Calculated properties

We ran DD-PBE0 on HSE06 geometries on C on O's site next to Cl on O's site in α-Al2O3 [R-3c] (charge 0, spin 1/2, about C1 symmetry, nucleus: Al with 3 O at 1.76 to 1.87 Å, 1 C at 1.97 Å and 1 Cl at 2.19 Å, 1.97 Å from the atom with the most spin) (remark: the isotropic part lacks core polarization) and found that its isotropic hyperfine parameter a for ²⁷Al is 37.7 MHz and its axial part b of the aluminum-27 hyperfine interaction (A∥ = A_iso + 2b) is 5.08 MHz.

When a Zn–Ca defect pair (Zn_Al–Ca_Al) in AlN (charge +1, spin 3/2, about Cs symmetry, nucleus: Al with 4 N at 1.86 to 1.90 Å, 1.9 Å from the atom with the most spin, mean of 2 alike, the higher in isotropic coupling's size of 2 such) is calculated with r2SCAN on HSE06 geometries (remark: a state with opposed spins is lower; the ground state is unsure; the isotropic part lacks core polarization), the isotropic hyperfine parameter a for ²⁷Al is -8.59 MHz and the axial part b of the aluminum-27 hyperfine interaction (A∥ = A_iso + 2b) is 0.21 MHz.